DFT results

Crystal  Space group  System  Functional  Result  expt.
Zr<sub>5</sub>Ge<sub>3</sub>C  #193  -  r2SCAN meta-GGA  net moment 0.00 μB/atom  -
Gd3Ni3Bi4  I-43d  temperature: 1200  PET-OMat  mean linear thermal expansion from 300 K to 1200 K in dynamics under a universal potential 17.1 10⁻⁶/K; largest less least expansion among the cell's axes, from 300 K to 1200 K, in dynamics under a universal potential 0.0 10⁻⁶/K  -
marcasite-type ruthenium diarsenide  -  -  HSE06 hybrid DFT  computed band gap 0.95 eV  band gap = 0.8 eV
CrVO<sub>3</sub>F  #38  -  PBE+U  largest atomic moment 2.43 μB; magnetisation 0.71 T; lead of parallel spins over the best other order 18 meV per magnetic atom  -
CrF<sub>3</sub> (chromium(III) fluoride)  #74  -  r2SCAN+U  net moment 0.00 μB/atom  -
NaFeOSe  Pna21  element: Fe  PBEsol+U+V (U and V by linear response)  band gap by PBEsol+U+V 2.19 eV  -
GdIrGe2  Immm  -  r2SCAN meta-GGA  computed band gap 0.00 eV  -
Li2WO4-IV  C2/c  -  HSE06 hybrid DFT  computed band gap 5.29 eV  Li2WO4 (R-3): optical gap = 4.1 eV (direct-transition Tauc fit, Kubelka-Munk Tauc plot)
K<sub>2</sub>SiO<sub>3</sub> (potassium metasilicate)  #36  -  DFT (PBE)  density 2.47 g/cm³; energy above competing phases 14 meV/atom; cohesive energy 4.92 eV/atom  K2SiO3 (phase not stated): density = 2.27 g/cm³
SrMgZnN<sub>2</sub>  #156  -  r2SCAN meta-GGA  energy of formation -0.68 eV/atom  -
NiFeReO<sub>6</sub>  #102  -  r2SCAN+U  largest atomic moment 3.96 μB; magnetisation 0.37 T; lead of parallel spins over the best other order -38.1 meV per magnetic atom  -
Mn<sub>3</sub>Pt<sub>5</sub>Cu<sub>2</sub>  #83  -  r2SCAN meta-GGA  net moment 0.00 μB/atom  -
LuHfSbO<sub>6</sub>  #150  -  r2SCANh  energy of formation -3.01 eV/atom  -
MnTi<sub>2</sub>O<sub>4</sub> spinel  -  -  r2SCAN meta-GGA  largest atomic moment 3.86 μB; magnetisation 0.45 T; size of the spin polarisation at Fermi level 93 %; lead of parallel spins over the best other order 13.1 meV per magnetic atom  -
Rb2LiYF6  Fm-3m  gap: HSE06  the Bethe-Salpeter equation (on r2SCAN's bands, from HSE06's gap)  photon energy of the first bright exciton (counted from HSE06's gap) 7.28 eV  -
CeTh<sub>2</sub>O<sub>6</sub>  #164  -  r2SCAN+U  density 9.06 g/cm³; energy above competing phases 7 meV/atom  -